First-principles data

According to r2SCAN meta-GGA, the (310) surface of Mg14CdZnO16 in P4/mmm has a surface energy of 1.35 J/m^2.
According to r²SCAN+U, the (001) facet of tetragonal VMg3O4 in I4/mmm has a surface energy of 1.18 J/m^2.
According to r2SCAN meta-GGA, the (10-14) facet of rhombohedral MgCaS2 in R-3m has a surface energy of 0.48 J/m^2.
At the r2SCAN meta-GGA level, the (011) surface of K2Mg2O3 in P21/c shows a surface energy of 0.70 J/m^2.
According to r2SCAN meta-GGA, the (110) facet of tetragonal Sn3PtSr in I4mm has a surface energy of 0.68 J/m^2.
At the r2SCAN meta-GGA level, the (100) facet of orthorhombic InNaP2Se6 in Fdd2 shows a surface energy of 0.20 J/m^2.
According to r2SCAN meta-GGA, the (001) facet of tetragonal dichromium boride (non-spin-polarized) has a surface energy of 3.85 J/m^2.
At the r2SCAN meta-GGA level, the (10-10) facet of hexagonal GaMgTm in P-62m shows a surface energy of 1.43 J/m^2.